{"compound": "zinc-blende SiC (3C, F-43m) containing 7.6×10²⁰ As atoms/cm³ in place of 1.56% of the C atoms", "system": "regularly spaced neutral dopants, constrained to the pristine r2SCAN cell, no SO coupling", "method": "TASK on r2SCAN geometries", "remark": "not checked against measurements", "penetration of the Fermi level into the rigid conduction band of the undoped host filled with as many electrons [eV]": 0.450, "rigid-band DOS at E_F of the host at the same n-type carrier concentration [per eV per cm³]": 2.7e+21}
{"compound": "ZnO (P63mc) with Hf on 2.08% of the Zn sites (8.8×10²⁰ cm⁻³)", "system": "periodic array of neutral dopants, at the undoped r2SCAN lattice, no spin-orbit coupling", "method": "DFT-r2SCAN", "remark": "not checked against measurements", "penetration of the Fermi level into the rigid conduction band of the undoped host filled with as many electrons [eV]": 1.471, "rigid-band DOS at E_F of the host at the same n-type carrier concentration [per eV per cm³]": 2.6e+21}
{"compound": "Ia-3 In₂O₃ with 9.5×10²⁰ H atoms/cm³ occupying 2.08% of the O positions", "system": "regularly spaced neutral dopants, constrained to the pristine r2SCAN cell, no SO coupling", "method": "TASK on r2SCAN geometries", "remark": "not checked against measurements", "E_F relative to the CB edge (undoped host, equal number of excess electrons, jellium countercharge) [eV]": 1.119}
{"compound": "Bi-doped Ge (Fd-3m, 6.8×10²⁰ cm⁻³, 1.56 at.% substitutional Bi)", "system": "periodic arrangement of neutral dopant atoms, undoped bulk r2SCAN cell dimensions, without spin-orbit coupling, E_CBM evaluated at L", "method": "HSE06 on r2SCAN geometries", "remark": "not checked against measurements; the sampled k-points may miss some valleys", "E_F relative to the CB edge (undoped host, equal number of excess electrons, jellium countercharge) [eV]": 0.406}
{"compound": "ZnO (P63mc) at a doping level of 2.6×10²¹ cm⁻³ (6.25% substitution of Zn by Sb)", "system": "periodic array of neutral dopants, at the undoped r2SCAN lattice, site symmetry 1, no spin-orbit coupling", "method": "DFT-r2SCAN", "remark": "not checked against measurements; another form is close in energy, and other methods may prefer it", "penetration of the Fermi level into the rigid conduction band of the undoped host filled with as many electrons [eV]": 1.769, "rigid-band DOS at E_F of the host at the same n-type carrier concentration [per eV per cm³]": 3.3e+21}
{"compound": "Ti-substituted R3m InGaZnO₄ (Ga-site fraction 6.25%, dopant density 7.7×10²⁰ cm⁻³)", "system": "Ga and Zn ordered into separate layers, periodic impurities in the neutral charge state, lattice vectors from r2SCAN before doping, SOC off", "method": "LAK on r2SCAN geometries", "remark": "not checked against measurements", "height of the Fermi level above the conduction band bottom [eV]": 0.937}
{"compound": "SiGe (F-43m) at 6.25% P occupancy of the Si site (1.5×10²¹ P atoms per cm³)", "system": "non-SOC calculation, ordered alloy host at its undoped r2SCAN lattice constants, periodic neutral impurity array", "method": "HSE06 on r2SCAN geometries", "remark": "not checked against measurements", "penetration of the Fermi level into the rigid conduction band of the undoped host filled with as many electrons [eV]": 0.370, "rigid-band DOS at E_F of the host at the same n-type carrier concentration [per eV per cm³]": 6.8e+21}
{"compound": "As-site-doped GaAs (F-43m) with 3.4×10²⁰ S atoms per cm³ (1.56% of that sublattice)", "system": "regularly spaced neutral dopants, constrained to the pristine r2SCAN cell, no SO coupling", "method": "DFT-r2SCAN", "remark": "not checked against measurements; the Fermi level is uncertain; the sampled k-points may miss some valleys", "height of the Fermi level above the conduction band bottom [eV]": 0.679}
{"compound": "GaN (P63mc) at a doping level of 2.7×10²¹ cm⁻³ (6.25% substitution of N by O)", "system": "regularly spaced neutral dopants, constrained to the pristine r2SCAN cell, no SO coupling", "method": "LAK on r2SCAN geometries", "remark": "not checked against measurements", "penetration of the Fermi level into the rigid conduction band of the undoped host filled with as many electrons [eV]": 1.853, "rigid-band DOS at E_F of the host at the same n-type carrier concentration [per eV per cm³]": 3.6e+21}
{"compound": "4H-SiC (space group P6₃mc) with 0.781% of the C atoms replaced by N (3.8×10²⁰ cm⁻³)", "system": "neutral dopant in a periodic supercell, hexagonal site with 4 Si neighbors, undoped r2SCAN lattice parameters, 3m site symmetry, without SOC", "method": "TASK on r2SCAN geometries", "remark": "not checked against measurements; another form is close in energy, and other methods may prefer it", "penetration of the Fermi level into the rigid conduction band of the undoped host filled with as many electrons [eV]": 0.245, "rigid-band DOS at E_F of the host at the same n-type carrier concentration [per eV per cm³]": 3e+21}
{"compound": "ZnO:Ta (P6₃mc) with [Ta] = 8.8×10²⁰ cm⁻³ (2.08% of Zn sites)", "system": "without spin-orbit coupling, r2SCAN cell size and shape kept as before doping, periodically spaced neutral dopants, local point group 3m", "method": "LAK on r2SCAN geometries", "remark": "not checked against measurements", "penetration of the Fermi level into the rigid conduction band of the undoped host filled with as many electrons [eV]": 1.024, "rigid-band DOS at E_F of the host at the same n-type carrier concentration [per eV per cm³]": 1.7e+21}
{"compound": "Si (Fd-3m) with As on 0.463% of the Si sites (2.3×10²⁰ cm⁻³)", "system": "periodic array of neutral dopants, at the undoped r2SCAN lattice, no spin-orbit coupling", "method": "DFT-r2SCAN", "remark": "not checked against measurements", "E_F relative to the CB edge (undoped host, equal number of excess electrons, jellium countercharge) [eV]": 0.120}
{"compound": "Ge (Fd-3m) with Bi on 3.12% of the Ge sites (1.4×10²¹ cm⁻³)", "system": "periodic array of neutral dopants, at the undoped r2SCAN lattice, no spin-orbit coupling, conduction band edge taken at L", "method": "HSE06 on r2SCAN geometries", "remark": "not checked against measurements; the Fermi level is uncertain; the sampled k-points may miss some valleys", "height of the Fermi level above the conduction band bottom [eV]": 0.479}
{"compound": "SiGe (F-43m) with Sb on 3.7% of the Si sites (8.7×10²⁰ cm⁻³)", "system": "ordered alloy, periodic array of neutral dopants, at the undoped r2SCAN lattice, no spin-orbit coupling", "method": "TASK on r2SCAN geometries", "remark": "not checked against measurements", "E_F relative to the CB edge (undoped host, equal number of excess electrons, jellium countercharge) [eV]": 0.263}
{"compound": "SnO₂:Nb (P42/mnm, 6.25% of the Sn sublattice, [Nb] = 1.7×10²¹ cm⁻³)", "system": "regularly spaced neutral dopants, constrained to the pristine r2SCAN cell, no SO coupling", "method": "TASK on r2SCAN geometries", "remark": "not checked against measurements; dopant states pin the Fermi level, so the carrier count is an estimate", "height of the Fermi level above the conduction band bottom [eV]": 0.273}
{"compound": "Ge-substituted R3m InGaZnO₄ (In-site fraction 6.25%, dopant density 7.7×10²⁰ cm⁻³)", "system": "Ga and Zn ordered into separate layers, periodic impurities in the neutral charge state, lattice vectors from r2SCAN before doping, SOC off", "method": "TASK on r2SCAN geometries", "remark": "not checked against measurements", "penetration of the Fermi level into the rigid conduction band of the undoped host filled with as many electrons [eV]": 0.918, "rigid-band DOS at E_F of the host at the same n-type carrier concentration [per eV per cm³]": 1.5e+21}